Simulation summary

SevenNet-l3i5 (machine-learned potential) run on rhombohedral HfTi4N5 (space group R-3m) finished: C44 = 153.0 GPa, ν_VRH = 0.290, longitudinal wave velocity of the polycrystalline aggregate = 7.923 km s⁻¹, isotropic aggregate V_S = 4.305 km s⁻¹, Debye temperature from elastic wave velocities = 663.0 K
PET-MAD-S 1.6 (machine-learned potential) run on rhombohedral Sn2GeSi (space group R3m) finished: C44 = 22.42 GPa, ν_VRH = 0.298, empirically estimated Vickers hardness = 3.504 GPa, longitudinal wave velocity of the polycrystalline aggregate = 4.027 km s⁻¹, isotropic aggregate V_S = 2.158 km s⁻¹, Debye temperature from elastic wave velocities = 235.8 K
GGA-PBE run on hexagonal SnGe (space group P63mc) finished: C44 = 24.09 GPa, ν_VRH = 0.237, empirically estimated Vickers hardness = 4.405 GPa, longitudinal wave velocity of the polycrystalline aggregate = 3.994 km s⁻¹, isotropic aggregate V_S = 2.344 km s⁻¹, Debye temperature from elastic wave velocities = 249.2 K
PET-OMat-S (machine-learned potential) run on trigonal PdAs2O6 (space group P-31m) finished: C44 = 41.49 GPa, ν_VRH = 0.299, longitudinal wave velocity of the polycrystalline aggregate = 6.082 km s⁻¹, isotropic aggregate V_S = 3.255 km s⁻¹, Debye temperature from elastic wave velocities = 485.2 K
PET-OMat-S (machine-learned potential) run on Ag2CuSn (space group P3m1) finished: C44 = 10.61 GPa, ν_VRH = 0.439, longitudinal wave velocity of the polycrystalline aggregate = 3.139 km s⁻¹, isotropic aggregate V_S = 1.037 km s⁻¹, Debye temperature from elastic wave velocities = 132.6 K
PET-OMat-S (machine-learned potential) run on tetragonal TaNbN2 (space group P4/mmm) finished: C44 = 17.20 GPa, ν_VRH = 0.395
PET-MAD-S 1.6+D3(BJ) (machine-learned potential) run on rhombohedral InSbSe2Te (space group R3m) finished: C44 = 12.91 GPa, ν_VRH = 0.305
PET-MAD-S 1.6 (machine-learned potential) run on trigonal HfTaAlC (space group P-3m1) finished: C44 = 138.3 GPa
MACE-MPA-0 (machine-learned potential) run on rhombohedral C5Si9 (space group R3m) finished: C44 = 64.18 GPa, ν_VRH = 0.296, empirically estimated Vickers hardness = 10.34 GPa, longitudinal wave velocity of the polycrystalline aggregate = 8.876 km s⁻¹, isotropic aggregate V_S = 4.776 km s⁻¹, Debye temperature from elastic wave velocities = 686.5 K
MACE-MPA-0 (machine-learned potential) run on trigonal VNbN (space group P3m1) finished: C44 = 28.84 GPa, ν_VRH = 0.405, longitudinal wave velocity of the polycrystalline aggregate = 6.401 km s⁻¹, isotropic aggregate V_S = 2.555 km s⁻¹, Debye temperature from elastic wave velocities = 375.9 K
GGA-PBEsol run on rhombohedral SrMgF4 (space group R-3m) finished: C44 = 54.13 GPa
GFN1-xTB (tight binding) run on rhombohedral Ga5N4As (space group R3m) finished: C44 = 29.99 GPa, ν_VRH = 0.298, empirically estimated Vickers hardness = 5.720 GPa, longitudinal wave velocity of the polycrystalline aggregate = 4.987 km s⁻¹, isotropic aggregate V_S = 2.673 km s⁻¹, Debye temperature from elastic wave velocities = 360.2 K